Calculated properties

According to r²SCAN, tetragonal Ti5Fe4Al [P4/mmm] has a nearest neighbours (Ti–Fe) of 2.53 Å and a nearest neighbours (Ti–Al) of 2.76 Å.
At the r²SCAN level, AuCu3-type YbSn3 shows a nearest neighbours (Yb–Sn) of 3.31 Å.
According to r2SCAN+rVV10, orthorhombic Cs2Li4SbAs [Pmm2] has a nearest neighbours (Li–Li) of 2.56 Å, a nearest neighbours (Li–As) of 2.60 Å, a nearest neighbours (Li–Sb) of 2.76 Å and a nearest neighbours (Cs–Li) of 3.54 Å.
According to r2SCAN+rVV10, monoclinic Li2Ba2ThS5 [C2/m] has a nearest neighbours (Li–S) of 2.30 Å, a nearest neighbours (Th–S) of 2.74 Å and a nearest neighbours (Ba–S) of 3.10 Å.
According to r2SCAN+rVV10, triclinic C8H11N4NaO8 [P-1] has a nearest neighbours (O–H) of 0.97 Å, a nearest neighbours (N–H) of 1.03 Å, a nearest neighbours (C–H) of 1.08 Å, a nearest neighbours (C–O) of 1.22 Å and a nearest neighbours (Na–O) of 2.26 Å.
At the r²SCAN level, RbCd3V3O11 [P21/c] shows a nearest neighbours (V–O) of 1.66 Å, a nearest neighbours (Cd–O) of 2.17 Å and a nearest neighbours (Rb–O) of 2.95 Å.
According to r²SCAN, TaVPt2 [Cmmm] has a nearest neighbours (Pt–Pt) of 2.76 Å, a nearest neighbours (Ta–Ta) of 2.76 Å and a nearest neighbours (V–V) of 2.76 Å.
According to r2SCAN+U, orthorhombic KVOF3 [Pnma] has a nearest neighbours (V–O) of 1.60 Å, a nearest neighbours (V–F) of 1.87 Å and a nearest neighbours (K–F) of 2.67 Å.
At the r2SCAN+U+rVV10 level, CsNpVI6 [P312] shows a nearest neighbours (V–I) of 2.88 Å, a nearest neighbours (Np–I) of 3.11 Å and a nearest neighbours (Cs–I) of 3.77 Å.
At the r²SCAN level, tetragonal Fe2NiRh5 [I4/mmm] shows a nearest neighbours (Fe–Rh) of 2.64 Å, a nearest neighbours (Ni–Rh) of 2.64 Å and a nearest neighbours (Rh–Rh) of 2.64 Å.
According to r2SCAN+U, orthorhombic AgCo(SeO3)2 [Pna2_1] has a nearest neighbours (Se–O) of 1.70 Å, a nearest neighbours (Co–O) of 1.90 Å and a nearest neighbours (Ag–O) of 2.39 Å.
At the r2SCAN+rVV10 level, orthorhombic NbBr2Cl2 [Immm] shows a nearest neighbours (Nb–Cl) of 2.31 Å and a nearest neighbours (Nb–Br) of 2.57 Å.
At the r2SCAN+rVV10 level, monoclinic VO2(IO3) [Cc] shows a nearest neighbours (V–O) of 1.59 Å and a nearest neighbours (I–O) of 1.76 Å.
At the r²SCAN level, V10Ge7 [P-31m] shows a nearest neighbours (V–Ge) of 2.39 Å and a nearest neighbours (V–V) of 2.52 Å.
According to r²SCAN, tetragonal Sr8Al [I4/mmm] has a nearest neighbours (Sr–Sr) of 3.76 Å and a nearest neighbours (Sr–Al) of 3.89 Å.
At the r²SCAN level, monoclinic HfZn2Al5 [C2/m] shows a nearest neighbours (Zn–Zn) of 2.52 Å, a nearest neighbours (Zn–Al) of 2.61 Å and a nearest neighbours (Hf–Al) of 2.74 Å.
According to r²SCAN, rhombohedral Na4Cr3VSe8 [R-3m] has a nearest neighbours (Cr–Se) of 2.57 Å, a nearest neighbours (V–Se) of 2.59 Å and a nearest neighbours (Na–Se) of 2.95 Å.
According to r2SCAN+rVV10, trigonal Cs3SrCu2Br9 [P-3m1] has a nearest neighbours (Cu–Br) of 2.56 Å, a nearest neighbours (Sr–Br) of 2.94 Å and a nearest neighbours (Cs–Br) of 3.75 Å.
At the r2SCAN+rVV10 level, Tl5UTe4 [C2/m] shows a nearest neighbours (U–Te) of 3.12 Å, a nearest neighbours (Tl–Te) of 3.19 Å and a nearest neighbours (Tl–Tl) of 3.37 Å.
According to r²SCAN, trigonal LiCaPO4 [P31c] has a nearest neighbours (P–O) of 1.53 Å, a nearest neighbours (Li–O) of 1.89 Å and a nearest neighbours (Ca–O) of 2.33 Å.
According to r²SCAN, monoclinic CoRh6Pt2 [C2/m] has a nearest neighbours (Rh–Rh) of 2.60 Å, a nearest neighbours (Co–Rh) of 2.62 Å and a nearest neighbours (Pt–Pt) of 2.69 Å.
According to r2SCAN+rVV10, monoclinic TlHSO4 [P2_1/c] has a nearest neighbours (H–O) of 1.02 Å, a nearest neighbours (S–O) of 1.44 Å and a nearest neighbours (Tl–O) of 2.78 Å.
At the r²SCAN level, cubic Sr2ZnRhO6 [Fm-3m] shows a nearest neighbours (Rh–O) of 1.92 Å, a nearest neighbours (Zn–O) of 2.03 Å and a nearest neighbours (Sr–O) of 2.79 Å.
At the r2SCAN+U level, monoclinic Y3Fe4CmO12 [Pm] shows a nearest neighbours (Fe–O) of 2.00 Å, a nearest neighbours (Y–O) of 2.24 Å and a nearest neighbours (Cm–O) of 2.31 Å.